When vacancy-compensated Ga-doped Hf0.5Zr0.5O2 (monoclinic, P21/c) with 6.25% Ga on cation sites and 1.56% vacancies on O sites (clamped to the polar phase's (001) plane at -1% biaxial strain, in its own lowest orientation, one quasi-random Hf15Zr15Ga2O63 cell) is calculated with r²SCAN+rVV10, the ECN of O is 3.4 and the mean bond length of oxygen atoms is 2.113 angstrom. We ran r²SCAN+rVV10 on Y-substituted polar orthorhombic Hf0.5Zr0.5O2 with Y on 12.5% of cation sites and 3.12% of the O sites vacant to compensate it ((001) film at 0% biaxial strain, one quasi-random Hf14Zr14Y4O62 cell) and found that its ECN of O is 3.4 and its mean bond length of oxygen atoms is 2.144 angstrom. We ran r²SCAN+rVV10 on Pbcn-phase Hf0.5Zr0.5O2 with Sn substituting 12.5% of the cations (stress-free, one quasi-random Hf14Zr14Sn4O64 cell) and found that its ECN of O is 2.9 and its mean bond length of oxygen atoms is 2.085 angstrom. We ran r²SCAN+rVV10 on monoclinic (P21/c) ZrO2 with Y on 9.38% of the cation sites and V on 9.38% of the cation sites (stress-free, one quasi-random Zr26Y3V3O64 cell) and found that its ECN of O is 3.0 and its mean bond length of oxygen atoms is 2.087 angstrom. When sphalerite-type Zn0.67Mg0.33O with Sr occupying 8.33% of the cation sublattice (stress-free, one quasi-random Zn28Mg16Sr4O48 cell) is calculated with r²SCAN+rVV10, the ECN of O is 3.8 and the mean bond length of oxygen atoms is 1.981 angstrom. When tetragonal (P42/nmc) ZrO2 with Sr on 3.12% of the cation sites and Mo on 3.12% of the cation sites (stress-free, one quasi-random Zr30SrMoO64 cell) is calculated with r²SCAN+rVV10, the ECN of O is 3.2 and the mean bond length of oxygen atoms is 2.133 angstrom. When the antipolar Pbca phase of ZrO2 with Sc and Ta substituted on 6.25% and 6.25% of the cation sites, respectively (stress-free, one quasi-random Zr28Sc2Ta2O64 cell) is calculated with r²SCAN+rVV10, the ECN of O is 3.4 and the mean bond length of oxygen atoms is 2.138 angstrom. We ran r²SCAN+rVV10 on polar orthorhombic (Pca21) Hf0.5Zr0.5O2 with Ce on 12.5% of the cation sites ((001) film at -2% biaxial strain, one quasi-random Hf14Zr14Ce4O64 cell) and found that its ECN of O is 3.4 and its mean bond length of oxygen atoms is 2.137 angstrom. We ran r²SCAN+rVV10 on HfO2, tetragonal, S.G. P42/nmc, cation sites 6.25% Al and 6.25% Nb (stress-free, one quasi-random Hf28Al2Nb2O64 cell) (remark: the tetragonal cell is distorted, and is tetragonal only on average) and found that its ECN of O is 3.0 and its mean bond length of oxygen atoms is 2.085 angstrom. When Y,Gd-codoped t-HfO2 (P42/nmc) with 3.12% Y and 3.12% Gd on the cation sublattice and 1.56% of O sites vacant for charge compensation (stress-free, one quasi-random Hf30YGdO63 cell) is calculated with r²SCAN+rVV10, the ECN of O is 3.4 and the mean bond length of oxygen atoms is 2.150 angstrom. We ran r²SCAN+rVV10 on tetragonal (P42/nmc) Hf0.5Zr0.5O2 with Si on 6.25% of the cation sites (clamped to the polar phase's (001) plane at +1% biaxial strain, in its own lowest orientation, one quasi-random Hf15Zr15Si2O64 cell) (remark: the tetragonal cell is distorted, and is tetragonal only on average) and found that its ECN of O is 2.9 and its mean bond length of oxygen atoms is 2.071 angstrom. When Pbcn-phase Hf0.5Zr0.5O2 with Ge substituting 3.12% of the cations (stress-free, one quasi-random Zr16Hf15GeO64 cell) is calculated with r²SCAN+rVV10, the ECN of O is 2.9 and the mean bond length of oxygen atoms is 2.080 angstrom. When monoclinic ZrO2 (P21/c) alloyed with In and Nb at 3.12% and 3.12% of the metal sites, respectively (stress-free, one quasi-random Zr30InNbO64 cell) is calculated with r²SCAN+rVV10, the ECN of O is 3.4 and the mean bond length of oxygen atoms is 2.140 angstrom. We ran r²SCAN+rVV10 on antipolar o-Hf0.5Zr0.5O2 (Pbca) with 6.25% Gd cation substitution compensated by 1.56% vacancies on the O sublattice (clamped to the polar phase's (001) plane at 0% biaxial strain, in its own lowest orientation, one quasi-random Hf15Zr15Gd2O63 cell) and found that its ECN of O is 3.4 and its mean bond length of oxygen atoms is 2.146 angstrom. We ran r²SCAN+rVV10 on HfO2 in the centrosymmetric orthorhombic Pbcn structure with gadolinium and scandium substituting for 6.25% and 6.25% of the cations, respectively, and charge-balancing vacancies at 3.12% of the oxygen positions (stress-free, one quasi-random Hf28Gd2Sc2O62 cell) and found that its ECN of O is 2.9 and its mean bond length of oxygen atoms is 2.083 angstrom. We ran r²SCAN+rVV10 on polar orthorhombic (space group No. 29) ZrO2 co-substituted with Gd (6.25% of cation sites) and Sc (6.25% of cation sites) plus compensating O-site vacancies (3.12% of O sites) (stress-free, one quasi-random Zr28Gd2Sc2O62 cell) (remark: a more distorted form of the stress-free polar phase is lower) and found that its ECN of O is 3.4 and its mean bond length of oxygen atoms is 2.145 angstrom. We ran r²SCAN+rVV10 on the monoclinic P21/c phase of Hf0.5Zr0.5O2 with 6.25 cat.% Si and an uncompensated O-vacancy site fraction of 3.12% (stress-free, one quasi-random Hf15Zr15Si2O62 cell) and found that its ECN of O is 3.1 and its mean bond length of oxygen atoms is 2.090 angstrom. When yttrium-doped wurtzite Zn0.67Mg0.33O (8.33% of the cation sites) with 4.17% compensating cation vacancies (stress-free, one quasi-random Zn26Mg16Y4O48 cell) is calculated with r²SCAN+rVV10, the ECN of O is 3.8 and the mean bond length of oxygen atoms is 1.981 angstrom. We ran r²SCAN+rVV10 on Ca-substituted polar orthorhombic Hf0.5Zr0.5O2 with Ca on 3.12% of cation sites and 1.56% of the O sites vacant to compensate it ((001) film at -3% biaxial strain, one quasi-random Zr16Hf15CaO63 cell) and found that its ECN of O is 3.4 and its mean bond length of oxygen atoms is 2.112 angstrom. When vacancy-compensated Mg-doped Hf0.5Zr0.5O2 (monoclinic, P21/c) with 3.12% Mg on cation sites and 1.56% vacancies on O sites (clamped to the polar phase's (111) plane at -2% biaxial strain, in its own lowest orientation, one quasi-random Zr16Hf15MgO63 cell) is calculated with r²SCAN+rVV10 (remark: the monoclinic phase is strongly distorted), the ECN of O is 3.3 and the mean bond length of oxygen atoms is 2.120 angstrom. We ran r²SCAN+rVV10 on Hf0.5Zr0.5O2 in the orthorhombic Pbcn structure with 6.25% Sb on the cation sublattice and 1.56% charge-compensating vacancies on the O sublattice (stress-free, one quasi-random Hf15Zr15Sb2O63 cell) and found that its ECN of O is 2.9 and its mean bond length of oxygen atoms is 2.090 angstrom. We ran r²SCAN+rVV10 on tetragonal (P42/nmc) Hf0.5Zr0.5O2 with Sc on 12.5% of the cation sites and compensating vacancies on 3.12% of the O sites (clamped to the polar phase's (111) plane at 0% biaxial strain, in its own lowest orientation, one quasi-random Hf14Zr14Sc4O62 cell) and found that its ECN of O is 3.5 and its mean bond length of oxygen atoms is 2.150 angstrom. When Dy-substituted polar orthorhombic Hf0.5Zr0.5O2 with Dy on 12.5% of cation sites and 3.12% of the O sites vacant to compensate it (stress-free, one quasi-random Hf14Zr14Dy4O62 cell) is calculated with r²SCAN+rVV10, the ECN of O is 3.4 and the mean bond length of oxygen atoms is 2.145 angstrom. We ran r²SCAN+rVV10 on HfO2, tetragonal, S.G. P42/nmc, cation sites 3.12% Lu and 3.12% Ta (stress-free, one quasi-random Hf30LuTaO64 cell) and found that its ECN of O is 3.3 and its mean bond length of oxygen atoms is 2.133 angstrom.